Simulation summary

ZnCd3Te4 [R3m] by DFT-LDA (remark: without LO-TO splitting) -> highest phonon wavenumber at q = 0 (without LO–TO splitting) 191 cm⁻¹
Ag<sub>3</sub>CuCl<sub>4</sub> [I-42m, #121] by GFN1-xTB (tight binding) -> elastic modulus C<sub>33</sub> 51.27 GPa, elastic modulus C<sub>44</sub> 8.82 GPa, Poisson's ratio (Voigt–Reuss–Hill average) 0.433, longitudinal wave velocity of the polycrystalline aggregate 3.581 km/s, transverse sound velocity v<sub>t</sub> of the polycrystalline aggregate 1.232 km/s, Θ<sub>D</sub> (elastic) 141.4 K
Hf<sub>4</sub>CoSi [I422, #97] by r²SCAN -> volume per atom 18.1 Å³/atom
Sr<sub>2</sub>AsCl [R-3m, #166] by GGA-PBEsol (remark: doubtful) -> static ε<sub>r</sub> 14.7